Calculated properties

clean Ir(111), surface Ir atom (bonded to 9 Ir, and to Mo of the adsorbate; 0.1 Å above the adsorbate-free surface's top heavy atom) beside intact adsorbed MoO2Cl2, adsorbate coverage of 0.98 per nm² | r2SCAN ΔSCF on r2SCAN+rVV10 geometries (remark: its lab check passed, but had no case like this; partly dissociated, with a bond stretched by over 18%; at best metastable, as a reacted form is lower) | core-level Ir 4f7/2 binding energy (from the Fermi level, calibrated to one measured line) 60.54 eV | core-level Ir 4f7/2 binding-energy shift (relative to the substrate's own line) -0.27 eV | initial-state part of the Ir 4f7/2 shift (relative to the substrate's own line) -0.45 eV | final-state (screening) part of the Ir 4f7/2 shift (relative to the substrate's own line) 0.18 eV
amorphous InGaZnO4 (cooled at 3 K/ps), O atom (bonded to 1 In, 1 Ga and 1 Zn; 3.16 Å from the defect) at an O vacancy holding one H (charge +1; as H on metal; the missing O was bonded to 3 In; nearest metals In at 2.1 Å, In at 2.1 Å, In at 2.2 Å, Zn at 2.9 Å and Ga at 3.4 Å) | HSE06 on r2SCAN geometries (remark: such values missed their lab check; a learned potential made the glass) | quadrupole coupling C_Q of ¹⁷O 4.30 MHz
alpha-quartz SiO2, N_O–Al_Si pair, charge +1, spin 1/2, about C1 symmetry, nucleus: Al with 3 O at 1.66 to 1.95 Å and 1 N at 1.92 Å, part of the defect, 1.92 Å from the atom with the most spin | DD-PBE0 on HSE06 geometries (remark: the isotropic part lacks core polarization) | isotropic ²⁷Al hyperfine coupling a -29.7 MHz | axial ²⁷Al hyperfine coupling b (A∥ = a + 2b) 1.33 MHz
Si(NH2)3-OSiH3 + HF2⁻ reaction in water (Si–O cleavage, silicon oxynitride cluster model), 3 additional explicit water molecules, 1 M etchant, associative mechanism | r2SCAN-D4/SMD//B3LYP-D4 (remark: this method missed its lab check) | Gibbs energy of the reactant complex relative to the separated reactants (25 °C) 13.6 kJ/mol | Gibbs energy of the first transition state relative to the separated reactants (Si-F forms, 25 °C) 25.0 kJ/mol | Gibbs energy of the first intermediate relative to the separated reactants (adduct, 25 °C) -38.5 kJ/mol | Gibbs energy of the second transition state relative to the separated reactants (2 H transfers, 25 °C) 20.8 kJ/mol | Gibbs energy of the second intermediate relative to the separated reactants (adduct, 25 °C) 23.0 kJ/mol | Gibbs energy of the third transition state relative to the separated reactants (Si-O breaks and H transfer, 25 °C) 43.0 kJ/mol
reaction Al(hfac)I* → AlI* + hfac* on Al-terminated θ-CuAl2(001), hfac: hexafluoroacetylacetonate | rev-vdW-DF2 (remark: the saddle has no imaginary mode on a rigid slab) | Al-O distance in the transition state (breaking bond) 3.12 Å | net Bader charge on the adsorbate in the transition state -2.82 e | zero-point correction to the forward barrier 0.00 eV
Co(CH2CCH2)(CO)2(a) → Co(CO)2(a) + CH2CCH2(a) on the cobalt (0001) surface | harmonic transition-state theory on RPBE//rev-vdW-DF2 (remark: the program warned about an electronic state) | log10 of the backward rate constant in s⁻¹ (300 °C, per site at unit coverages) 9.1
α-PbO2-structured TiO2 with 2 Sc_Ti and 2 Sb_Ti substitutions in 8 formula units, stress-free, lowest-energy arrangement identified | r2SCAN+rVV10 (remark: this method missed its lab check; the α-PbO2-type cell is partly reconstructed; these methods wrongly put other TiO2 phases below rutile; the α-PbO2-type cell's phonons weren't tested) | energy relative to the rutile phase -58.3 meV per formula unit
the reaction Ru(EtCp)2(g) + 14 HCOOH(g) → Ru(s) + 28 CO(g) + 23 H2(g) | ωB97M-V with measured sublimation enthalpies (remark: this method missed its lab check) | reaction enthalpy at 298 K 22.96 eV
SrTiO3 (perovskite, 8 f.u.) with 1 Sc-for-Ti and 1 Nb-for-Ti substitutions, lowest-energy configuration found, zero stress, space group P1, pseudocubic axes a ≤ b ≤ c, single-domain response at 0 K and constant strain | DFT (PBEsol) (remark: the same calculation in r2SCAN+rVV10 missed its lab check; a very soft mode makes the permittivity uncertain along one axis; functionals disagree over twofold along one direction; functionals give different space groups; the cell is polar, so this may be a frozen ferroelectric's response; omits the quantum motion that keeps real SrTiO3 non-polar) | mean static permittivity 162 | static permittivity along a 213 | static permittivity along b 201 | static permittivity along c 72.1
one NH3 molecule on free-standing monolayer h-BN with a four-atom hole (one N and its three neighbours) whose 6 rim atoms are replaced by O | r2SCAN+rVV10 (remark: r2SCAN+rVV10 missed its lab check on the few such cases measured) | energy relative to the free gas (at the transition state for passing through) 0.91 eV | adsorption energy (in its physisorption well, negative if bound) -0.310 eV | barrier to pass through the sheet from its physisorption well 1.23 eV
decomposition of chemisorbed or physisorbed CH3CHCH2 to surface-bound CH3CCH2 and H on N/Ti-terminated TiN(100) | harmonic transition-state theory on optB88-vdW//rev-vdW-DF2 (remark: the same calculation in rev-vdW-DF2 missed its lab check on barriers) | log10 of the forward rate constant in s⁻¹ (200 °C) -2.4 | log10 of the forward rate constant in s⁻¹ (300 °C) 0.2 | log10 of the forward rate constant in s⁻¹ (400 °C) 2.0 | log10 of the backward rate constant in s⁻¹ (300 °C, per site at unit coverages) 7.2 | log10 of the reaction probability per collision from the gas (300 °C) -11.2
V_Mo substitution paired with a neighbouring S vacancy in unsupported monolayer 2H-MoS2 | HSE06 hybrid DFT (remark: a hybrid suits the metal reservoir poorly; not checked against measurements) | formation energy when neutral (from bcc V, bcc Mo and α-S) 2.76 eV
cubic Al (Fm-3m, No. 225), under uniaxial strain perpendicular to (111), in-plane lattice parameters fixed | RPBE (remark: not checked against measurements; in r2SCAN an instability sets in before the peak) | ideal strength in uniaxial strain (first peak of the true stress) 10.5 GPa | engineering tensile strain at the peak stress 27 %
interstitial K in amorphous Si3N4, charge state +1, E_F at midgap, averaged over the lowest-energy site of each cell | r2SCAN+rVV10 on r2SCAN geometries (remark: not checked against measurements; a learned potential made the glass; the guest binds to a flaw of the glass in some cells; the glass settled further in some cells) | solution energy (against bulk K) -0.92 eV | solution energy (against a free K atom) -1.84 eV
the reaction TaF4* → TaF3* + F* on Al-terminated Al3Ta(110) | rev-vdW-DF2 | Ta-F distance in the transition state (breaking bond) 2.75 Å | magnitude of the transition state's imaginary frequency (rigid slab) 79 cm-1 | net Bader charge on the adsorbate in the transition state -2.10 e | zero-point correction to the forward barrier 0.00 eV
Rh (Fm-3m), interstitial B at the coherent twin boundary on (111) | RPBE on r2SCAN geometries (remark: not checked against measurements) | segregation energy (on the lowest site in the fault, negative if bound) 0.196 eV | segregation energy (on the lowest site near the fault, negative if bound) 0.023 eV
polar orthorhombic (Pca21) Hf0.5Zr0.5O2 with Er on 12.5% of the cation sites and compensating vacancies on 3.12% of the O sites, stress-free, one quasi-random Hf14Zr14Er4O62 cell | HSE06 on r2SCAN+rVV10 geometries (remark: not checked against measurements; 4f levels left out) | calculated band gap (counting any defect levels) 5.32 eV
non-polar orthorhombic (Pbcn) HfO2 with Ce on 6.25% of the cation sites, clamped to the polar phase's (001) plane at -1% biaxial strain, in its own lowest orientation, one quasi-random Hf30Ce2O64 cell | r2SCAN+rVV10 | effective coordination number of Ce 5.8 | mean bond length of Ce 2.233 Å | effective coordination number of Hf 5.8 | mean bond length of Hf 2.085 Å | effective coordination number of O 2.9 | mean bond length of O 2.090 Å
amorphous indium gallium zinc oxide with an atomic ratio of In:Ga:Zn = 1:4:1, Ga atom (neighbours O at 1.81, 1.86, 1.87 and 2.00 Å; nearest metal Ga at 2.88 Å; 2.45 Å from the defect) at an O vacancy (charge +2; the missing O was bonded to 1 In and 2 Ga; nearest metals Ga at 2.4 Å, In at 2.5 Å, Ga at 2.9 Å, Ga at 2.9 Å and Ga at 3.3 Å) | HSE06 on r2SCAN geometries (remark: such values missed their lab check; a learned potential made the glass) | quadrupole coupling C_Q of ⁷¹Ga 53.6 MHz | field-gradient asymmetry η 0.47
AlF on Mo(321), lateral cell area: 1.11 nm² | RPBE//rev-vdW-DF2 (remark: not checked against measurements) | mean adsorption energy per adsorbate (negative if bound) (0.9 per nm²) -2.76 eV | mean adsorption energy per adsorbate (negative if bound) (5.4 per nm²) -2.80 eV | mean adsorption energy per adsorbate (negative if bound) (10.8 per nm²) -2.65 eV | mean adsorption energy per adsorbate (negative if bound) (12.6 per nm²) -2.56 eV | mean adsorption energy per adsorbate (negative if bound) (14.4 per nm²) -2.46 eV | mean adsorption energy per adsorbate (negative if bound) (16.2 per nm²) -2.38 eV
Cl substituting for Mo at the coincidence interface of tetragonal MoSi2(110) with N-terminated wurtzite AlN(000-1), one impurity atom per 0.71 nm², near-coincidence match of 4:9 surface cells, in-plane rotation 0.1°, misfit accommodated by straining AlN -2.8% and -3.1% | RPBE (remark: the same calculation in r2SCAN missed its lab check; an idealized interface, with no sites tried inside the AlN; the conductor would break within itself first; the fracture surfaces are metastable; includes a transfer of charge that parted faces wouldn't have) | Rice-Wang change in the work of separation per solute atom (negative if embrittling) (solute on the AlN fracture surface) -3.27 eV
Zr substituting for Hf at the 180° domain wall on (010) in ferroelectric orthorhombic (Pca2_1) HfO2, opposite tetragonal-mode signs in the two domains, no polar-layer offset (locally Pbca), q = 0, defect at nonpolar parent coordinates (0, 0, 0), 53 Å² of DW per defect, DW motion with O crossing the cation plane | r2SCAN+rVV10 (remark: not checked against measurements) | barrier for the wall to step through the defect (easier direction) 0.826 eV | barrier for the wall to step through the defect (harder direction) 0.833 eV | highest overall climb for the wall to pass the defect (easier direction) 0.833 eV | highest overall climb for the wall to pass the defect (harder direction) 0.835 eV | barrier for the same area of wall without the defect 0.826 eV
Ca/Si co-substituted wurtzite GaN with cation-site fractions of 8.33% Ca and 8.33% Si, (0001) film, biaxial strain ε = +2%, one quasi-random cation arrangement in a Ga40Ca4Si4N48 cell | DFT-LDA (remark: not checked against measurements) | longitudinal sound speed along c at open circuit 7.61 km/s
cubic CoSi2 (Fm-3m, No. 225), Al_Co | LAK + defect scattering theory (remark: not checked against measurements) | residual resistivity in the dilute limit 5.03 μΩ cm per at.%